{"formula": "potassium hydride", "sg": "Fm3̄m", "case": "(210)-oriented surface, terminated by KH over KH", "xc": "r2SCAN meta-GGA", "outward relaxation of surface K atoms relative to the slab center [angstrom]": -0.04, "outward relaxation of surface H atoms relative to the slab center [angstrom]": -0.07}
{"formula": "TaSe3", "sg": "P21/m", "case": "(100) surface, ending in half a plane of Se over half a plane of Se and Ta", "xc": "r2SCAN+rVV10", "outward relaxation of surface Se atoms relative to the slab center [angstrom]": -0.36}
{"formula": "NaCl-type lanthanum arsenide", "case": "(111)-oriented surface, terminated by a half layer of As over La", "xc": "r2SCAN+rVV10", "outward relaxation of surface As atoms relative to the slab center [angstrom]": -0.34}
{"formula": "Y2Ni2Sn", "sg": "Immm", "case": "(011) surface, ending in YNi over Sn", "xc": "r2SCAN meta-GGA", "outward relaxation of surface Ni atoms relative to the slab center [angstrom]": -0.32, "outward relaxation of surface Y atoms relative to the slab center [angstrom]": -0.04}
{"formula": "niobium dioxide", "sg": "C2/m", "case": "(100)-oriented surface, terminated by O over Nb", "xc": "r2SCAN meta-GGA", "outward relaxation of surface O atoms relative to the slab center [angstrom]": -0.19}
{"formula": "LuBiO3", "sg": "C2/c", "case": "(111) surface, ending in half a plane of O over Bi", "xc": "r2SCAN meta-GGA", "outward relaxation of surface O atoms relative to the slab center [angstrom]": -0.13}
{"formula": "CaV3Sb4", "sg": "Fmmm", "case": "(001) surface, ending in Ca over 2 Sb", "xc": "r2SCAN meta-GGA", "outward relaxation of surface Ca atoms relative to the slab center [angstrom]": -0.12}
{"formula": "C₂₈H₂₆Mn₂N₄O₁₀", "sg": "P1̄", "case": "(110)-oriented surface, terminated by H over MnCH", "xc": "r2SCAN+rVV10", "outward relaxation of surface H atoms relative to the slab center [angstrom]": -0.46}
{"formula": "Sr₂YAlS₅", "sg": "Cmc2₁", "case": "(010)-oriented surface, terminated by S over S", "xc": "r2SCAN meta-GGA", "outward relaxation of surface S atoms relative to the slab center [angstrom]": -0.12}
{"formula": "SrB₂S₄", "sg": "P2₁/c", "case": "(120)-oriented surface, terminated by 2 S over SrS", "xc": "r2SCAN meta-GGA", "outward relaxation of surface S atoms relative to the slab center [angstrom]": 0.07}
{"formula": "CaLaZn₃", "sg": "Cmcm", "case": "(110)-oriented surface, terminated by La over Ca", "xc": "r2SCAN meta-GGA", "outward relaxation of surface La atoms relative to the slab center [angstrom]": -0.27}
{"formula": "TiAsTe", "sg": "Immm", "case": "(011)-oriented surface, terminated by Te over As", "xc": "r2SCAN meta-GGA", "outward relaxation of surface Te atoms relative to the slab center [angstrom]": 0.37}